Simulation summary

Formula & Case & Functional & Remark & Result \\
\hline
amorphous indium gallium zinc oxide with an atomic ratio of In:Ga:Zn = 1:1:2 & O atom (bonded to 1 In, 1 Ga and 2 Zn; 2.84 Å from the defect) at an O vacancy holding one H (charge +1; as H on metal; the missing O was bonded to 1 Ga and 2 Zn; nearest metals Ga at 1.8 Å, Zn at 2.0 Å, Zn at 2.5 Å, Zn at 3.5 Å and Zn at 3.7 Å) & r2SCAN meta-GGA & such values missed their lab check; a learned potential made the glass & ¹⁷O C_Q -3.08 MHz; quadrupole asymmetry parameter η 0.17 \\
amorphous indium gallium zinc oxide with an atomic ratio of In:Ga:Zn = 10:1:1 & O atom (bonded to 3 In and 1 Ga; 3.56 Å from the defect) at an O vacancy (charge +2; the missing O was bonded to 4 In; nearest metals In at 2.1 Å, In at 2.3 Å, In at 2.7 Å, In at 2.9 Å and In at 3.2 Å) & LAK on r2SCAN geometries & such values missed their lab check; a learned potential made the glass & ¹⁷O C_Q 1.59 MHz \\
amorphous Ga-Zn oxide (Ga:Zn = 2:1) & O atom (bonded to 2 Ga and 1 Zn; 2.96 Å from the defect) at an O vacancy holding one H (charge +1; as H on metal; the missing O was bonded to 2 Ga and 1 Zn; nearest metals Ga at 1.8 Å, Zn at 2.0 Å, Ga at 2.5 Å, Zn at 3.1 Å and Ga at 3.3 Å) & HSE06 on r2SCAN geometries & such values missed their lab check; a learned potential made the glass; the sign means little, as η is near 1 & ¹⁷O C_Q 5.07 MHz \\
a-InGaZnO4 & O atom (bonded to 2 In, 1 Ga and 1 Zn; 2.75 Å from the defect) at an O vacancy holding two H (charge +2; as one H on metal and a hydroxyl; the missing O was bonded to 3 In; nearest metals In at 2.0 Å, In at 2.1 Å, In at 2.3 Å, Zn at 3.1 Å and In at 3.2 Å) & LAK on r2SCAN geometries & such values missed their lab check; a learned potential made the glass & ¹⁷O C_Q -1.98 MHz \\
non-crystalline In-Ga oxide of metal composition In:Ga = 3:1 & O atom (bonded to 2 In and 1 Ga; 3.45 Å from the defect) at interstitial H (charge +1; as a hydroxyl; nearest metals Ga at 2.5 Å, In at 2.7 Å, Ga at 2.9 Å, Ga at 3.2 Å and In at 3.2 Å) & r2SCAN meta-GGA & such values missed their lab check; a learned potential made the glass & ¹⁷O C_Q 5.87 MHz; quadrupole asymmetry parameter η 0.60 \\
amorphous indium gallium zinc oxide with an atomic ratio of In:Ga:Zn = 2:3:1 & O atom (bonded to 2 Ga; 3.45 Å from the defect) at an O vacancy holding one H (charge -1; as H on metal; the missing O was bonded to 1 In, 2 Ga and 1 Zn; nearest metals Zn at 1.5 Å, Ga at 1.8 Å, Ga at 2.1 Å, Zn at 2.6 Å and In at 3.6 Å) & r2SCAN meta-GGA & such values missed their lab check; a learned potential made the glass; metals trap two of the electrons, and in HSE06 such forms are almost never as stable as charge +1 & ¹⁷O C_Q -5.12 MHz; quadrupole asymmetry parameter η 0.87 \\
non-crystalline In-Zn oxide of metal composition In:Zn = 1:1 & O atom (bonded to 4 Zn at 1.91 to 1.95 Å), quenched sample no. 3, free of defects & HSE06 on r2SCAN geometries & such values missed their lab check; a learned potential made the glass & ¹⁷O C_Q 2.65 MHz \\
amorphous indium gallium zinc oxide with an atomic ratio of In:Ga:Zn = 5:1:6 & O atom (bonded to 4 Zn; 3.49 Å from the defect) at an O vacancy (charge +2; the missing O was bonded to 2 In and 2 Zn; nearest metals Zn at 2.0 Å, Zn at 2.4 Å, In at 2.4 Å, In at 2.7 Å and Zn at 3.0 Å) & r2SCAN meta-GGA & such values missed their lab check; a learned potential made the glass & ¹⁷O C_Q -3.53 MHz; quadrupole asymmetry parameter η 0.48 \\
amorphous indium gallium zinc oxide with an atomic ratio of In:Ga:Zn = 1:3:2 & O atom (bonded to 3 In and 1 Ga at 1.84 to 2.41 Å), quenched sample no. 3, free of defects & HSE06 on r2SCAN geometries & such values missed their lab check; a learned potential made the glass & ¹⁷O C_Q -2.70 MHz \\
a-Ga2O3 & O atom (bonded to 4 Ga; 2.63 Å from the defect) at interstitial H (charge -1; as H on metal; nearest metals Ga at 1.6 Å, Ga at 2.1 Å, Ga at 2.8 Å, Ga at 2.8 Å and Ga at 3.5 Å) & LAK on r2SCAN geometries & such values missed their lab check; a learned potential made the glass; usually not the lowest form at this charge & ¹⁷O C_Q 2.41 MHz \\
amorphous Ga-Zn oxide (Ga:Zn = 1:5) & O atom (bonded to 2 Ga and 1 Zn; 3.29 Å from the defect) at an O vacancy (charge 0; the missing O was bonded to 1 Ga and 2 Zn; nearest metals Ga at 1.6 Å, Zn at 1.7 Å, Zn at 2.4 Å, Zn at 2.8 Å and Zn at 2.8 Å) & LAK on r2SCAN geometries & such values missed their lab check; a learned potential made the glass & ¹⁷O C_Q 4.47 MHz \\
amorphous In-Ga-Zn oxide (In:Ga:Zn = 2:1:1) & O atom (bonded to 2 In and 1 Ga; 3.41 Å from the defect) at an O vacancy (charge +2; the missing O was bonded to 2 In and 1 Ga; nearest metals In at 2.2 Å, Ga at 2.9 Å, Zn at 3.2 Å, In at 3.4 Å and Ga at 3.8 Å) & HSE06 on r2SCAN geometries & such values missed their lab check; a learned potential made the glass & ¹⁷O C_Q 5.10 MHz \\
amorphous indium gallium zinc oxide with an atomic ratio of In:Ga:Zn = 4:1:1 & O atom (bonded to 3 In and 1 Zn; 3.47 Å from the defect) at an O vacancy holding two H (charge +2; as one H on metal and a hydroxyl; the missing O was bonded to 3 In and 1 Ga; nearest metals In at 2.2 Å, In at 2.2 Å, In at 2.3 Å, Ga at 2.4 Å and In at 3.1 Å) & r2SCAN meta-GGA & such values missed their lab check; a learned potential made the glass & ¹⁷O C_Q 2.91 MHz; quadrupole asymmetry parameter η 0.62 \\
a-In2O3 & O atom (bonded to 4 In; 2.70 Å from the defect) at interstitial H (charge -1; as H on metal; nearest metals In at 1.8 Å, In at 2.2 Å, In at 2.8 Å, In at 3.4 Å and In at 3.5 Å) & r2SCAN meta-GGA & such values missed their lab check; a learned potential made the glass; usually not the lowest form at this charge & ¹⁷O C_Q -2.18 MHz; quadrupole asymmetry parameter η 0.77 \\
amorphous indium gallium zinc oxide with an atomic ratio of In:Ga:Zn = 1:2:1 & O atom (bonded to 2 In, 1 Ga and 1 Zn; 2.81 Å from the defect) at an O vacancy (charge 0; the missing O was bonded to 3 Ga; nearest metals Ga at 1.5 Å, Ga at 1.7 Å, Ga at 2.6 Å, Ga at 3.4 Å and Zn at 3.4 Å) & r2SCAN meta-GGA & such values missed their lab check; a learned potential made the glass; the sign means little, as η is near 1 & ¹⁷O C_Q 3.38 MHz; quadrupole asymmetry parameter η 0.97 \\
amorphous indium gallium zinc oxide with an atomic ratio of In:Ga:Zn = 5:1:3 & O atom (bonded to 2 In and 3 Zn; 3.15 Å from the defect) at interstitial H (charge -1; as H on metal; nearest metals Zn at 1.7 Å, In at 1.9 Å, In at 2.9 Å, Zn at 3.1 Å and In at 3.5 Å) & r2SCAN meta-GGA & such values missed their lab check; a learned potential made the glass; usually not the lowest form at this charge; includes a lasting rearrangement of the glass & ¹⁷O C_Q 1.85 MHz; quadrupole asymmetry parameter η 0.24 \\